{"formula": "triclinic Ba8Pd8O23", "sg": "#2", "xc": "r2SCAN", "ΔHf [eV/atom]": -1.7}
{"formula": "tetragonal CaO2", "sg": "#140", "xc": "r2SCAN+rVV10", "shear modulus μ [GPa]": 67, "Young's modulus of elasticity [GPa]": 170}
{"formula": "triclinic Li3MgNbO5", "sg": "#2", "xc": "r2SCAN", "shear modulus μ [GPa]": 77, "Young's modulus of elasticity [GPa]": 189}
{"formula": "Zn3N2", "sg": "Pnma", "xc": "r2SCAN", "mean atomic volume [Å³ per atom]": 11}